Relaxed structures from a DFT study of SiCl4 adsorbed on Ni-terminated δ-Ni2Si(100) (axes b < a < c) precovered with 15.3 Si per nm²

They can include metastable forms and reference structures, such as a clean host or a free molecule. Learned potentials proposed many of the starting structures, and made any amorphous part.

A slab (Cl4Ni48Si41), relaxed in rev-vdW-DF2 with the first 32 atoms held:
93
Lattice="10.2355 0 0 -0.551 10.2207 0 0 0 27.5" pbc="T T F"
Ni 0.311 1.679 6
Ni 7.85 4.234 6
Ni 5.154 6.789 6
Ni 2.457 9.344 6
Ni 4.737 0.949 6.646
Ni 2.041 3.504 6.646
Ni 9.58 6.059 6.646
Ni 6.883 8.614 6.646
Si 9.008 0.055 6.872
Si 6.311 2.61 6.872
Si 3.615 5.165 6.872
Si 0.918 7.72 6.872
Si 2.542 1.332 7.232
Si -0.155 3.887 7.232
Si 7.384 6.443 7.232
Si 4.687 8.998 7.232
Ni 8.507 2.226 7.459
Ni 5.81 4.782 7.459
Ni 3.114 7.337 7.459
Ni 0.417 9.892 7.459
Ni 6.777 0.401 8.104
Ni 4.081 2.956 8.104
Ni 1.384 5.511 8.104
Ni 8.923 8.067 8.104
Ni 0.762 2.154 8.508
Ni 8.3 4.709 8.508
Ni 5.604 7.264 8.508
Ni 2.907 9.819 8.508
Ni 9.268 0.329 9.154
Ni 6.571 2.884 9.154
Ni 3.874 5.439 9.154
Ni 1.178 7.994 9.154
Si 5.002 1.228 9.313
Si 2.301 3.786 9.285
Si 9.852 6.346 9.335
Si 7.151 8.89 9.283
Si 8.78 2.482 9.727
Si 6.051 5.07 9.725
Si 3.361 7.626 9.7
Si 0.693 10.154 9.699
Ni 2.798 1.601 9.901
Ni 0.112 4.172 9.897
Ni 7.655 6.724 9.897
Ni 4.942 9.268 9.901
Ni 7.252 0.857 10.613
Ni 4.51 3.459 10.614
Ni 1.871 6.074 10.691
Ni 9.46 8.582 10.691
Ni 7.808 4.193 10.987
Ni 0.246 1.515 11.135
Ni 4.993 6.713 11.137
Ni 2.288 9.167 11.238
Ni 1.986 3.475 11.536
Ni 6.858 8.556 11.534
Ni 4.661 0.868 11.587
Ni 9.505 5.977 11.595
Si 6.208 2.504 11.901
Si 2.453 1.29 12.122
Si 10.008 3.783 12.114
Si 3.526 5.081 12.071
Si 7.283 6.363 12.113
Si 4.652 8.906 12.121
Si 8.377 10.182 12.065
Si 0.796 7.59 12.171
Ni 8.397 2.253 12.469
Ni 5.841 4.678 12.479
Ni 3.163 7.286 12.873
Ni 0.361 9.937 12.875
Ni 6.719 0.263 13.092
Ni 3.951 2.888 13.093
Ni 1.23 5.344 13.096
Ni 8.764 7.9 13.094
Si 2.477 9.369 13.688
Si 0.054 1.611 13.834
Si 5.093 6.531 13.85
Si 1.81 3.281 14.132
Si 7.517 3.886 14.15
Si 6.676 8.368 14.135
Si 4.654 0.858 14.163
Si 9.214 5.672 14.17
Si 8.078 1.631 14.745
Si 1.845 6.969 14.699
Si 0.126 8.59 14.691
Si 5.238 4.324 14.758
Si 6.496 0.017 15.519
Si 3.713 2.65 15.52
Si 0.888 5 15.572
Si 8.447 7.541 15.573
Cl 0.591 0.977 17.346
Cl 2.743 9.247 17.526
Si 1.939 0.104 18.608
Cl 2.915 1.546 19.656
Cl 0.401 9.076 19.873

A slab (Cl4Ni48Si41), relaxed in rev-vdW-DF2 with the first 32 atoms held:
93
Lattice="10.2355 0 0 -0.551 10.2207 0 0 0 27.5" pbc="T T F"
Ni 0.311 1.679 6
Ni 7.85 4.234 6
Ni 5.154 6.789 6
Ni 2.457 9.344 6
Ni 4.737 0.949 6.646
Ni 2.041 3.504 6.646
Ni 9.58 6.059 6.646
Ni 6.883 8.614 6.646
Si 9.008 0.055 6.872
Si 6.311 2.61 6.872
Si 3.615 5.165 6.872
Si 0.918 7.72 6.872
Si 2.542 1.332 7.232
Si -0.155 3.887 7.232
Si 7.384 6.443 7.232
Si 4.687 8.998 7.232
Ni 8.507 2.226 7.459
Ni 5.81 4.782 7.459
Ni 3.114 7.337 7.459
Ni 0.417 9.892 7.459
Ni 6.777 0.401 8.104
Ni 4.081 2.956 8.104
Ni 1.384 5.511 8.104
Ni 8.923 8.067 8.104
Ni 0.762 2.154 8.508
Ni 8.3 4.709 8.508
Ni 5.604 7.264 8.508
Ni 2.907 9.819 8.508
Ni 9.268 0.329 9.154
Ni 6.571 2.884 9.154
Ni 3.874 5.439 9.154
Ni 1.178 7.994 9.154
Si 5.002 1.228 9.314
Si 2.302 3.786 9.286
Si 9.852 6.345 9.335
Si 7.15 8.89 9.283
Si 8.781 2.482 9.726
Si 6.051 5.07 9.726
Si 3.361 7.626 9.699
Si 0.693 10.154 9.699
Ni 2.798 1.602 9.902
Ni 0.112 4.171 9.898
Ni 7.655 6.724 9.896
Ni 4.942 9.268 9.901
Ni 7.253 0.858 10.613
Ni 4.511 3.459 10.615
Ni 1.872 6.075 10.693
Ni 9.46 8.582 10.69
Ni 7.808 4.191 10.988
Ni 0.246 1.516 11.135
Ni 4.992 6.713 11.138
Ni 2.289 9.167 11.238
Ni 1.986 3.476 11.537
Ni 6.857 8.556 11.533
Ni 4.662 0.869 11.588
Ni 9.505 5.977 11.594
Si 6.21 2.504 11.904
Si 2.454 1.292 12.122
Si 10.009 3.782 12.115
Si 3.526 5.082 12.073
Si 7.283 6.362 12.111
Si 4.651 8.907 12.121
Si 8.378 10.182 12.064
Si 0.796 7.59 12.171
Ni 8.4 2.253 12.474
Ni 5.841 4.678 12.48
Ni 3.161 7.287 12.877
Ni 0.362 9.938 12.873
Ni 6.719 0.265 13.091
Ni 3.95 2.889 13.095
Ni 1.229 5.344 13.099
Ni 8.764 7.899 13.089
Si 2.477 9.37 13.688
Si 0.058 1.609 13.841
Si 5.093 6.53 13.851
Si 1.811 3.283 14.137
Si 6.675 8.368 14.127
Si 4.655 0.86 14.164
Si 7.519 3.885 14.152
Si 9.214 5.673 14.17
Si 1.843 6.974 14.702
Si 0.12 8.594 14.689
Si 8.085 1.633 14.753
Si 5.239 4.324 14.758
Si 6.502 0.017 15.515
Si 3.715 2.65 15.524
Si 0.887 5.005 15.575
Si 8.441 7.543 15.566
Cl 0.753 0.793 17.46
Cl 2.997 9.203 17.543
Si 1.311 9.712 18.576
Cl 0.22 8.035 18.949
Cl 2.388 0.385 20.324

A slab (Cl4Ni48Si41), relaxed in rev-vdW-DF2 with the first 32 atoms held:
93
Lattice="10.2355 0 0 -0.551 10.2207 0 0 0 27.5" pbc="T T F"
Ni 0.311 1.679 6
Ni 7.85 4.234 6
Ni 5.154 6.789 6
Ni 2.457 9.344 6
Ni 4.737 0.949 6.646
Ni 2.041 3.504 6.646
Ni 9.58 6.059 6.646
Ni 6.883 8.614 6.646
Si 9.008 0.055 6.872
Si 6.311 2.61 6.872
Si 3.615 5.165 6.872
Si 0.918 7.72 6.872
Si 2.542 1.332 7.232
Si -0.155 3.887 7.232
Si 7.384 6.443 7.232
Si 4.687 8.998 7.232
Ni 8.507 2.226 7.459
Ni 5.81 4.782 7.459
Ni 3.114 7.337 7.459
Ni 0.417 9.892 7.459
Ni 6.777 0.401 8.104
Ni 4.081 2.956 8.104
Ni 1.384 5.511 8.104
Ni 8.923 8.067 8.104
Ni 0.762 2.154 8.508
Ni 8.3 4.709 8.508
Ni 5.604 7.264 8.508
Ni 2.907 9.819 8.508
Ni 9.268 0.329 9.154
Ni 6.571 2.884 9.154
Ni 3.874 5.439 9.154
Ni 1.178 7.994 9.154
Si 5.002 1.228 9.313
Si 2.302 3.786 9.285
Si 9.852 6.345 9.334
Si 7.15 8.89 9.282
Si 8.781 2.482 9.726
Si 6.051 5.069 9.726
Si 3.361 7.626 9.699
Si 0.693 10.154 9.699
Ni 2.798 1.602 9.902
Ni 0.112 4.171 9.898
Ni 7.655 6.723 9.895
Ni 4.942 9.268 9.901
Ni 7.253 0.858 10.613
Ni 4.511 3.458 10.615
Ni 1.872 6.074 10.692
Ni 9.46 8.582 10.689
Ni 7.808 4.19 10.988
Ni 0.246 1.516 11.135
Ni 4.991 6.713 11.138
Ni 2.288 9.167 11.238
Ni 1.986 3.475 11.537
Ni 6.856 8.556 11.532
Ni 4.662 0.869 11.587
Ni 9.505 5.976 11.594
Si 6.21 2.504 11.904
Si 2.454 1.291 12.122
Si 10.009 3.782 12.115
Si 3.526 5.081 12.073
Si 7.282 6.362 12.11
Si 4.651 8.907 12.121
Si 8.378 10.182 12.064
Si 0.796 7.589 12.171
Ni 8.4 2.252 12.476
Ni 5.841 4.677 12.48
Ni 3.161 7.286 12.876
Ni 0.362 9.938 12.873
Ni 6.719 0.265 13.091
Ni 3.95 2.888 13.095
Ni 1.229 5.343 13.098
Ni 8.763 7.898 13.088
Si 2.477 9.37 13.689
Si 0.058 1.608 13.842
Si 5.092 6.53 13.851
Si 1.812 3.282 14.137
Si 6.674 8.367 14.126
Si 4.655 0.859 14.164
Si 7.519 3.885 14.153
Si 9.214 5.672 14.169
Si 1.843 6.973 14.701
Si 0.119 8.591 14.686
Si 8.085 1.632 14.754
Si 5.239 4.323 14.759
Si 6.503 0.016 15.514
Si 3.716 2.649 15.524
Si 0.887 5.004 15.574
Si 8.44 7.542 15.565
Cl 0.816 0.711 17.454
Cl 3.065 9.129 17.536
Si 1.367 9.614 18.561
Cl 0.28 7.927 18.896
Cl 2.423 0.26 20.328

A slab (Cl4Ni48Si41), relaxed in rev-vdW-DF2 with the first 32 atoms held:
93
Lattice="10.2355 0 0 -0.551 10.2207 0 0 0 27.5" pbc="T T F"
Ni 0.311 1.679 6
Ni 7.85 4.234 6
Ni 5.154 6.789 6
Ni 2.457 9.344 6
Ni 4.737 0.949 6.646
Ni 2.041 3.504 6.646
Ni 9.58 6.059 6.646
Ni 6.883 8.614 6.646
Si 9.008 0.055 6.872
Si 6.311 2.61 6.872
Si 3.615 5.165 6.872
Si 0.918 7.72 6.872
Si 2.542 1.332 7.232
Si -0.155 3.887 7.232
Si 7.384 6.443 7.232
Si 4.687 8.998 7.232
Ni 8.507 2.226 7.459
Ni 5.81 4.782 7.459
Ni 3.114 7.337 7.459
Ni 0.417 9.892 7.459
Ni 6.777 0.401 8.104
Ni 4.081 2.956 8.104
Ni 1.384 5.511 8.104
Ni 8.923 8.067 8.104
Ni 0.762 2.154 8.508
Ni 8.3 4.709 8.508
Ni 5.604 7.264 8.508
Ni 2.907 9.819 8.508
Ni 9.268 0.329 9.154
Ni 6.571 2.884 9.154
Ni 3.874 5.439 9.154
Ni 1.178 7.994 9.154
Si 5.002 1.228 9.313
Si 2.301 3.786 9.282
Si 9.851 6.346 9.334
Si 7.151 8.89 9.285
Si 8.781 2.482 9.726
Si 6.051 5.069 9.726
Si 3.361 7.627 9.699
Si 0.693 10.154 9.699
Ni 2.798 1.601 9.901
Ni 0.111 4.173 9.895
Ni 7.653 6.724 9.897
Ni 4.943 9.268 9.902
Ni 7.256 0.858 10.615
Ni 4.511 3.456 10.613
Ni 1.87 6.076 10.689
Ni 9.459 8.584 10.692
Ni 7.81 4.189 10.988
Ni 0.244 1.513 11.138
Ni 4.995 6.715 11.135
Ni 2.289 9.166 11.238
Ni 1.984 3.474 11.532
Ni 6.858 8.558 11.537
Ni 4.662 0.869 11.588
Ni 9.501 5.98 11.594
Si 6.211 2.503 11.903
Si 2.453 1.29 12.121
Si 10.006 3.781 12.111
Si 3.526 5.081 12.063
Si 7.283 6.365 12.115
Si 4.652 8.908 12.122
Si 8.379 10.182 12.073
Si 0.794 7.591 12.171
Ni 8.401 2.252 12.48
Ni 5.842 4.676 12.474
Ni 3.163 7.284 12.873
Ni 0.365 9.937 12.876
Ni 6.717 0.267 13.095
Ni 3.948 2.89 13.091
Ni 1.225 5.343 13.088
Ni 8.764 7.903 13.098
Si 2.482 9.366 13.688
Si 5.098 6.532 13.84
Si 0.056 1.603 13.85
Si 1.806 3.282 14.126
Si 6.675 8.373 14.137
Si 4.653 0.862 14.164
Si 7.52 3.884 14.151
Si 9.213 5.673 14.169
Si 1.831 6.97 14.687
Si 0.123 8.604 14.703
Si 8.08 1.631 14.759
Si 5.24 4.327 14.752
Si 6.49 0.019 15.524
Si 3.711 2.66 15.514
Si 0.887 5.001 15.565
Si 8.444 7.542 15.574
Cl 4.223 7.164 17.446
Cl 2.296 9.879 17.544
Si 2.866 8.205 18.564
Cl 1.234 7.043 18.914
Cl 3.726 8.75 20.323

A slab (Cl4Ni48Si41), relaxed in rev-vdW-DF2 with the first 32 atoms held:
93
Lattice="10.2355 0 0 -0.551 10.2207 0 0 0 27.5" pbc="T T F"
Ni 0.311 1.679 6
Ni 7.85 4.234 6
Ni 5.154 6.789 6
Ni 2.457 9.344 6
Ni 4.737 0.949 6.646
Ni 2.041 3.504 6.646
Ni 9.58 6.059 6.646
Ni 6.883 8.614 6.646
Si 9.008 0.055 6.872
Si 6.311 2.61 6.872
Si 3.615 5.165 6.872
Si 0.918 7.72 6.872
Si 2.542 1.332 7.232
Si -0.155 3.887 7.232
Si 7.384 6.443 7.232
Si 4.687 8.998 7.232
Ni 8.507 2.226 7.459
Ni 5.81 4.782 7.459
Ni 3.114 7.337 7.459
Ni 0.417 9.892 7.459
Ni 6.777 0.401 8.104
Ni 4.081 2.956 8.104
Ni 1.384 5.511 8.104
Ni 8.923 8.067 8.104
Ni 0.762 2.154 8.508
Ni 8.3 4.709 8.508
Ni 5.604 7.264 8.508
Ni 2.907 9.819 8.508
Ni 9.268 0.329 9.154
Ni 6.571 2.884 9.154
Ni 3.874 5.439 9.154
Ni 1.178 7.994 9.154
Si 5.002 1.228 9.313
Si 2.302 3.786 9.285
Si 9.852 6.345 9.334
Si 7.15 8.89 9.282
Si 8.781 2.482 9.726
Si 6.051 5.07 9.726
Si 3.361 7.626 9.699
Si 0.693 10.154 9.699
Ni 2.798 1.602 9.901
Ni 0.112 4.171 9.897
Ni 7.655 6.724 9.895
Ni 4.942 9.268 9.901
Ni 7.253 0.858 10.613
Ni 4.511 3.459 10.615
Ni 1.872 6.074 10.692
Ni 9.46 8.582 10.689
Ni 7.808 4.191 10.988
Ni 0.246 1.516 11.135
Ni 4.991 6.713 11.138
Ni 2.288 9.167 11.238
Ni 1.986 3.475 11.537
Ni 6.856 8.556 11.532
Ni 4.661 0.869 11.588
Ni 9.505 5.976 11.594
Si 6.21 2.504 11.903
Si 2.454 1.291 12.122
Si 10.008 3.782 12.115
Si 3.525 5.081 12.073
Si 7.282 6.362 12.111
Si 4.65 8.906 12.121
Si 8.377 10.182 12.064
Si 0.796 7.589 12.171
Ni 8.4 2.252 12.474
Ni 5.841 4.677 12.48
Ni 3.161 7.286 12.876
Ni 0.361 9.938 12.873
Ni 6.718 0.265 13.091
Ni 3.95 2.889 13.095
Ni 1.229 5.344 13.098
Ni 8.763 7.898 13.088
Si 2.477 9.37 13.688
Si 0.057 1.609 13.84
Si 5.092 6.53 13.85
Si 1.811 3.282 14.137
Si 6.674 8.367 14.126
Si 4.655 0.859 14.164
Si 7.518 3.885 14.152
Si 9.214 5.672 14.169
Si 1.843 6.973 14.702
Si 0.12 8.592 14.688
Si 8.083 1.632 14.752
Si 5.238 4.323 14.758
Si 6.501 0.016 15.515
Si 3.715 2.649 15.524
Si 0.886 5.004 15.574
Si 8.44 7.542 15.565
Cl 0.731 0.786 17.447
Cl 2.981 9.206 17.537
Si 1.289 9.705 18.564
Cl 0.204 8.023 18.93
Cl 2.356 0.377 20.316
